We ran HSE06 hybrid DFT on BaLaTe₂ in R3̄m and found that its density of states within about 0.2 eV of the Fermi level is 0.428 states/eV per atom and its mean Fermi velocity is 6.017 10⁵ m/s. When Y₃PtAu₂In₃(101̄0) surface in P6̄2m (film thickness 6.6 Å) is calculated with r2SCAN meta-GGA (remark: doubtful), the density of states within about 0.2 eV of the Fermi level is 0.994 states/eV per atom. When Sc substituting for Bi in tetradymite-type Bi2Te2Se in R-3m (1 in 14) is calculated with DFT-LDA (remark: doubtful: it includes the strain energy of another functional's geometry), the substitution energy is -2.7 eV. When vanadium on the palladium site (11-fold site) in Pd₂Ge in P31m (site fraction 1/18) is calculated with MACE-MPA-0 (machine-learned potential), the substitution energy is 1.1 eV. When Al₂SiSe(110) surface in I4̄2d (film thickness 10.1 Å) is calculated with MS-PBEl, the computed smallest direct gap is 0.836 eV. When I_Te (next to 3 Ti) in a sheet of ordered Zr₀.₂₅Ti₀.₇₅Te₂ (site fraction 1/24) is calculated with mBEEF (remark: doubtful), the work function is 5.0 eV. When BaCuO₄ in P1̄ is calculated with DFT (PBEsol) (remark: without LO-TO splitting), the top optical phonon is 1191 cm⁻¹. We ran r2SCAN meta-GGA on Ga substituting for Zn in Mg3ZnO4 in P-43m (1 in 4) (remark: doubtful) and found that its substitution energy is 0.8 eV. When ordered Al₀.₇₅Ga₀.₂₅O in C2 is calculated with r2SCAN meta-GGA, the energy of formation is -2.4 eV per atom. We ran r2SCAN meta-GGA on Va_Si⁰ (next to 3 C and 1 Ge) in ordered Ge₂.₅Si₂.₅C in P3m1 (36-atom supercell) (remark: doubtful: the moment doesn't fit the electron count, so bands are partly filled on this k-mesh) and found that its net spin moment of the cell is 1.251 μB and its largest spin moment on one atom is 0.182 μB. We ran r2SCAN meta-GGA on Sb substituting for Se (site 7 of 7) in Cd4Zn4Se7Te in P3m1 (4.76% Sb) and found that its lattice constant a is 4.187 Å, its lattice constant c is 28.07 Å, its mean distance from the doped site to its 4 nearest neighbours is 2.631 Å and its change in volume per atom is 0.644 %. We ran r2SCAN meta-GGA on Va_Ge⁰ (site 9 of 9) in ordered Sn₀.₄₃₇₅Ge₀.₅₆₂₅ in P3m1 (48-atom simulation cell, Ge-rich chemical potentials) (remark: doubtful) and found that its defect formation energy is 1.6 eV. We ran HSE06 hybrid DFT on Zn_Mg (4-fold site) in low-pressure magnesium boron nitride (16.7% Zn substitution) and found that its computed widest gap near the Fermi level is 2.334 eV and its computed gap between filled and empty levels is 2.334 eV. We ran optB88-vdW on In_Hg (next to 1 S, 1 Se and 2 Te) in Hg₄SSe₂Te in P1 (site fraction 1/16) and found that its computed gap between filled and empty levels is 0.000 eV. When Zr₂TaSiC₄ in P3m1 is calculated with r2SCAN+SOC, the density of states within about 0.4 eV of the Fermi level is 0.304 states/eV per atom. We ran r2SCAN meta-GGA on Ir3Co in I4/mmm and found that its density of states within about 0.2 eV of the Fermi level is 0.746 states/eV per atom, its mean Fermi velocity is 4.828 10⁵ m/s, its spin polarisation near the Fermi level is -16.43 % and its largest spin moment on one atom is 2.065 μB. We ran HSE06 hybrid DFT on Cs₄Se₂TeS₃ in P1 and found that its computed band gap is 1.8 eV. We ran r2SCAN meta-GGA on Zr_Hf in ScHfN₂ in P4/mmm (site fraction 1/8) and found that its density of states within about 0.4 eV of the Fermi level is 0.216 states/eV per atom. When Va_Sr⁰ in SrAg₂Al₅ in Immm (32-atom supercell) is calculated with HSE06 hybrid DFT, the density of states within about 0.4 eV of the Fermi level is 0.257 states/eV per atom. We ran DFT (PBEsol) on a (001) film of Hf2Ta3 (about 9 Å thick ({433} on the underlying cubic axes), with Sc for the outermost Hf) and found that its work function is 3.2 eV. When actinium oxybromide(100) surface in P4/nmm (film thickness 4.3 Å) is calculated with r2SCAN+D3(BJ)-ATM, the ionization potential is 6.8 eV. We ran HSE06 hybrid DFT on SrGa₂Al(001) surface in Pnma (film thickness 5.7 Å) and found that its computed band gap is 0.0 eV. When Mn₂Ge(001) surface in I4/mmm (film thickness 12.3 Å) is calculated with DFT-LDA (remark: doubtful: it includes the strain energy of another functional's geometry), the surface energy is 1.1 J/m². When V₂W(101̄0) surface in P6₃/mmc (film thickness 4.2 Å) is calculated with r2SCAN meta-GGA, the surface energy is 3.2 J/m². We ran MACE-MPA-0 (machine-learned potential) on Sc_Zr⁰ (site 2 of 4) in ScHfZr₆ in Amm2 (32-atom cell, chemical potentials of the pure elements) and found that its defect formation energy is -0.1 eV. When S_P in BaSrPd₂P₂ in P3̄m1 (site fraction 1/8) is calculated with BEEF-vdW (remark: doubtful), the density of states within about 0.4 eV of the Fermi level is 0.510 states/eV per atom. We ran rMS-RPBEl on Oᵢ⁰ in Sr₂AgGeSi₂ in Fmmm (24-atom cell, chemical potentials of the pure elements) (remark: doubtful: it includes the strain energy of another functional's geometry) and found that its defect formation energy is -2.9 eV. When As_S (site 1 of 5) in Cd₂Zn₅S₅Te₂ in R3m (site fraction 1/15) is calculated with PBEsol+D3(BJ), the computed gap between filled and empty levels is 0.000 eV. When Zr₂TiV₃N₈ in Cm is calculated with PET-OMat-S (machine-learned potential) (remark: doubtful: the cell and its end members may not have kept one structure), the energy of mixing from ZrTi2N4 and ZrV2N4 in the Cmcm structure is -2.678 meV/atom. We ran r2SCAN meta-GGA on Hf₁₅Te₁₀Br₂ in Cm (two dopants in close proximity) and found that its lattice constant a is 15.14 Å, its lattice constant b is 11.18 Å, its lattice constant c is 10.67 Å and its shortest distance between the two Br atoms is 3.657 Å. We ran DFT (PBEsol) on In_Cu in copper aluminate in I4₁/amd (site fraction 1/4) and found that its density of states within about 0.4 eV of the Fermi level is 0.383 states/eV per atom, its spin polarisation near the Fermi level is -68.38 %, its net spin moment of the cell is 1.998 μB and its largest spin moment on one atom is 0.510 μB. We ran DFT (PBEsol) on the (010) surface of Ti3C2N in Immm (4.3 Å film) and found that its surface energy is 1.9 J/m².